Calculated properties

Q: What does r²SCAN+D4 give for 1T-VSe₂?
A: The sliding barrier ΔE_slide is 2.12 meV Å⁻² and the barrier height for layer gliding (at the higher-barrier gap where there are two) is 2.12 meV Å⁻².